crystal; symmetry; experimental value; method; remark; E_form [eV atom⁻¹]
orthorhombic GeSi₂; Imm2, #44; -; r2SCAN meta-GGA; -; 0.0
orthorhombic Hg₃SeTe₂; Imm2, #44; -; DFT (PBEsol); -; -0.2
SrHfO3; Pnma; formation enthalpy = -426.26 kcal/mol, or -3.6969 eV/atom (298 K); MS2; doubtful: it includes the strain energy of another functional's geometry; -3.6
rhombohedral Nb₃Zr₂N₅; R3̄m, #166; -; DFT (PBEsol); doubtful: it includes the strain energy of another functional's geometry; -1.5